r²SCAN run on rhombohedral barium cyanamide (R3m, no. 160) (remark: with a line 90% as strong at 205 cm⁻¹) finished: position of the strongest Raman peak between 120 and 400 cm⁻¹ = 137 cm⁻¹
r²SCAN run on monoclinic NaAlSeS (Cc, no. 9) finished: magnetic moment per atom = 0.0 μ_B/atom